{"formula": "EuI4La", "sg": "C2/c, #15", "xc": "r2SCAN+rVV10", "magnitude of C_Q(Eu) [MHz]": 86.6, "highest Eu NQR frequency [MHz]": 24.8}
{"formula": "IrNbPtTi", "sg": "Pmmm, #47", "xc": "r2SCAN", "magnitude of C_Q(Nb) [MHz]": 14.5, "highest Nb NQR frequency [MHz]": 2.32}